Calculated properties

Compound & Symmetry & System & Method & Remark & Total magnetic moment per atom [μ_B/atom] \\
\hline
USbTe & P4/nmm & (100) facet, 4.2 Å film & PBEsol+SOC & doubtful: the cells may be in different spin or electronic states, so their differences needn't come from the stated change & 0.84 \\
Co2Fe3Mn2 & C2/m & (110) facet, 11.4 Å film & DFT (r2SCAN) & - & 2.79 \\
VNbO4 & I41/a & (001) surface, 5.1 Å film & WC & - & 0.33 \\
V2Se3 & P-1 & - & DFT (PBEsol) & not the ground state & 0.18 \\
BiMnCsCl6 & P312 & (11-20) facet, 13.7 Å film & r2SCAN+rVV10 & - & 0.56 \\
Mg2EuSiGe & Cmcm & - & DFT (PBEsol) & - & 1.40 \\
UCs2I6 & Fm-3m & - & DFT (r2SCAN) & - & 0.22 \\
Ga4Co3Mn & P4/mmm & (110) facet, 3.9 Å film & DFT (r2SCAN) & - & 1.02 \\
CrTl2AgCl6 & C2/m & (010) facet, 13.8 Å film & mBEEF & - & 0.30 \\
CaRuO3 & - & (001) film, about 8 Å thick & HSE03 & - & 0.40 \\
CoIr3Ru3 & R3m & (11-20) facet, 4.0 Å film & DFT (r2SCAN) & doubtful & 0.17 \\
FeNbS5 & P21/m & two-dimensional structure, 1 layer & r2SCAN+rVV10 & - & 0.23 \\